{"compound": "YIn5O9", "space_group": "Cm", "method": "HSE06", "remark": "doubtful: it includes the strain energy of another functional's geometry", "energy relative to the composition-weighted average of Y₂O₃ and In₂O₃ in their C2/m forms [meV per atom]": -1.121}
{"compound": "Y₄In₂O₉", "space_group": "#8", "method": "SevenNet-l3i5 (machine-learned potential)", "remark": "doubtful: the cell and its end members may not have kept one structure", "energy relative to the composition-weighted average of Y₂O₃ and In₂O₃ in their C2/m forms [meV per atom]": 31.52}
{"compound": "Y₂In₄O₉", "space_group": "#8", "method": "HSE06", "remark": "doubtful: it includes the strain energy of another functional's geometry", "energy relative to the composition-weighted average of Y₂O₃ and In₂O₃ in their C2/m forms [meV per atom]": -7.334}